Computed values

formula & system & theory & remark & result \\
\hline
adsorbate-free (111) surface of CoSi2 with Si/Co/Si as its top three atomic layers & W atom (in Cl2OW; bonded to O and 2 Cl, and to 3 Si and 3 Co of the surface) of reacted WOCl4 (split into Cl2OW (on Co and Si), Cl (on Si) and Cl (on Co and Si)), coverage 0.91 × 10¹⁴ cm⁻² & PBEsol ΔSCF on r2SCAN+rVV10 geometries & its lab check passed, but had no case like this; its calibration, in a metal, may not carry over; other products may be lower; less sure for a transition metal in a compound & BE(W 4f7/2) relative to the Fermi edge with single-line experimental calibration 31.87 eV \\
uncovered (110) face of tungsten & W atom (in Cl3W; bonded to 3 Cl, and to 4 W of the surface) of the adsorbed product of the step WCl4* → WCl3* + Cl* (earlier: WCl5 dissociates at its bond to Cl), coverage 0.88 × 10¹⁴ cm⁻² & r2SCAN ΔSCF on r2SCAN+rVV10 geometries & its lab check passed, but had no case like this; the product may have lower forms; less sure for a transition metal in a compound & BE(W 4f7/2) relative to the Fermi edge with single-line experimental calibration 31.33 eV; E_B(W 4f7/2) − E_B(substrate W 4f7/2) -0.06 eV; initial-state term of ΔE_B(W 4f7/2) relative to the substrate line 0.24 eV; relaxation contribution to the W 4f7/2 chemical shift with respect to the substrate peak -0.30 eV \\
W(110)/monoclinic HfO2(010)/W(110) with an excess of 5.6 O atoms nm⁻² & W atom (bonded to 1 H at 1.86 Å and 10 W at 2.66 to 3.23 Å; bonded to the added H; 2.1 Å into the electrode from the electrode's outer plane) at interstitial H (3.3 Å into the electrode from the electrode's outer plane) in a stack & LAK ΔSCF on r2SCAN geometries & atoms' shifts narrowly missed their lab check; one small model of the interface & W 4f7/2 XPS peak position in binding energy (E_F = 0, calibrated to one measured peak) 31.33 eV; W 4f BE shift vs. the mean BE inside the defect-free electrode 0.18 eV \\
amorphous Al2O3 with 7.2 F per nm² & W atom (bonded to 6 C) of intact adsorbed W(CO)6, coverage 0.90 per nm² & HSE06 ΔSCF on r2SCAN+rVV10 geometries & its lab check passed, but had no case like this; one small patch, and a learned potential made the glass; the surface is metastable, as it has a lower form; its calibration, in a metal, may not carry over; less sure for a transition metal in a compound & BE(W 4f7/2) relative to E_vac of the surface prior to adsorption (single-line experimental calibration) 38.30 eV \\